* CuCo₃Mo₃ (R3m): N12 average DOS within approximately ±0.2 eV of the Fermi level 1.123 states/eV per atom, spin polarization around the Fermi energy -4.63 %, highest spin magnetic moment among all atomic sites 0.729 Bohr magnetons
* CuCo₃NbTa (R3m): MACE-MPA-0 (machine-learned potential) lowest optical phonon frequency at Γ (imaginary shown as negative) 51.63 cm-1